formula; space group; case; functional; remark; highest-frequency Γ mode without LO–TO splitting [cm^-1]; experiment
C (carbon); Fd-3m; (001) in-plane biaxial strain of +2.4%; DFT (PBE); without LO-TO splitting; 1266; unstrained C (diamond, Fd-3m): highest zone-centre phonon 1332 cm⁻¹ (single crystal, Raman)